Simulation summary

Formula  Symmetry  System  Functional  Remark  Result
tetragonal MgNiIn5  P4/mmm  Ca incorporated on the Mg sublattice (Ca_Mg), 1 in 4  MS-B86bl  -  density of states within about 0.4 eV of the Fermi energy 0.420 states/eV per atom
orthorhombic HfZr2N  Immm  -  HISS  -  density of states within about 0.4 eV of the Fermi energy 0.359 states/eV per atom
hexagonal Y10Ga3Sb3  P-62m  -  mBEEF  -  density of states within about 0.4 eV of the Fermi energy 0.655 states/eV per atom
ZrPd4Al3  R-3m  -  r2SCAN+SOC  -  density of states within about 0.4 eV of the Fermi energy 0.504 states/eV per atom
orthorhombic ScFeAl  Amm2  -  r2SCAN  -  density of states within about 0.4 eV of the Fermi energy 0.644 states/eV per atom; spin polarization near the Fermi level -30.68 %; largest local magnetic moment (spin contribution) 2.540 μ_B
cubic Nb6PtAg  Pm-3  Ni incorporated on the Pt sublattice (Ni_Pt), 1 in 4  AM05  -  density of states within about 0.4 eV of the Fermi energy 1.075 states/eV per atom
Ni2GaP  P21/c  -  HSE06  -  density of states within about 0.4 eV of the Fermi energy 0.221 states/eV per atom
AgCuGa  P-6m2  In substituting for Ga, 1 in 12  optPBE-vdW  doubtful  density of states within about 0.4 eV of the Fermi energy 0.291 states/eV per atom